- Zr4NiIrGe2Si2 (Cm): HSE06 ΔH_f -1.03 eV atom⁻¹
- Hg2 Se3 Zn1 (P-3m1): PET-OMAD-S (machine-learned potential) ΔH_f -0.20 eV atom⁻¹
- Ag3 As2 Rb3 (R-3m): r2SCAN ΔH_f -0.44 eV atom⁻¹
- Ba1 Fe1 O6 Sb1 (P312), FM spin arrangement: PBEsol ΔH_f -1.80 eV atom⁻¹